crystal	space group	system	functional	remark	result
YAl3N4	Cm, #8	Re substituting for Y, ordered alloy	r2SCAN with HSE06 band edges	spin-orbit coupling matters here, and is left out; less sure for a partly filled d or f shell; the host's gap may be too narrow	transition level ε(2+/1+) measured from the VBM 1.96 eV; transition level ε(2+/1+) measured down from the CBM 1.75 eV; transition level ε(1+/0) measured from the VBM 2.81 eV; transition level ε(1+/0) measured down from the CBM 0.90 eV
zinc-blende aluminium arsenide	-	complex formed by an As vacancy and a H interstitial, charge -2, atom: Al with 1 H at 1.84 Å, 2 Al at 2.66 to 2.67 Å and 3 As at 2.67 to 2.92 Å, part of the defect	r2SCAN ΔSCF	such values missed their lab check, which had only other elements; one k-point can split like atoms by about 0.3 eV	Al 2p binding energy shift with respect to the pristine bulk -1.17 eV; initial-state term of ΔEB(Al 2p) (defective minus perfect crystal) -0.96 eV; final-state term of the Al 2p CLS (referenced to the defect-free bulk) -0.21 eV
wurtzite GaN	P63mc	Al on Ga's site next to Fe on Ga's site, net spin 5 μB at charge 0 and 4 μB at charge -1	r2SCAN	one charge would lose its carrier to a band; such barriers missed their lab check, and real ones can be far lower	classical electron capture barrier at charge 0 from the configuration coordinate diagram 0.17 eV; activation barrier for capture of an electron at charge 0, Marcus model 0.17 eV; classical hole trapping barrier from configuration-coordinate potential energy curves, defect charge -1 before capture 2.13 eV; non-radiative hole-capture barrier by Marcus theory, starting from charge state -1 2.17 eV
shorted metal-ferroelectric-metal structure of Pca2_1 Hf0.5Zr0.5O2(001) with Mo(110) as top and bottom electrodes	-	8 cation planes thick, ordered alloy, bcc Mo strained to fit the film, abrupt single-domain model, polarization counted from cubic fluorite, with Sr in place of all the outermost cations and 1 O removed for each outermost cation at its top interface, polarized toward the top interface	TASK on r2SCAN+rVV10 geometries	not checked against measurements; the film became distorted at an interface	Δ(E_CBM − EF) at the top interface relative to the stoichiometric termination 1.05 eV